Crystal & Case & Method & Remark & Result \\
\hline
reduced-density amorphous InGaZnO$_4$ (ρ = 5.24 g cm⁻³) & In atom (bonded to 6 O at 2.05 to 2.42 Å), non-defective cell, melt-quench realization 5 & r²SCAN with semicore states & such values missed their lab check, which had only other elements; a learned potential made the glass & quadrupole coupling C_Q of ¹¹⁵In -294 MHz \\
amorphous InGaZnO_x (In/Ga/Zn molar ratio 2/1/2) & In atom (neighbours O at 2.12, 2.14, 2.20 and 2.38 Å; H at 1.74 Å; nearest metal Zn at 3.10 Å; 1.74 Å from the defect) at an O vacancy holding one H (charge -1; as H on metal; the missing O was bonded to 3 In; nearest metals In at 2.1 Å, In at 2.1 Å, In at 2.2 Å, Ga at 3.3 Å and In at 3.3 Å) & HSE06 on r²SCAN geometries & such values missed their lab check, which had only other elements; a learned potential made the glass; metals trap two of the electrons, and in HSE06 such forms are almost never as stable as charge +1 & quadrupole coupling C_Q of ¹¹⁵In 272 MHz; field-gradient asymmetry η 0.81 \\
amorphous InGaZnO_x (In/Ga/Zn molar ratio 4/2/3) & In atom (bonded to 6 O; 2.51 Å from the defect) at interstitial H (charge -1; as a hydroxyl; nearest metals In at 2.3 Å, In at 2.5 Å, Zn at 2.5 Å, In at 2.6 Å and In at 2.8 Å) & LAK on r²SCAN geometries & such values missed their lab check, which had only other elements; a learned potential made the glass; metals trap two of the electrons, and in HSE06 such forms are almost never as stable as charge +1; the sign means little, as η is near 1 & quadrupole coupling C_Q of ¹¹⁵In 278 MHz \\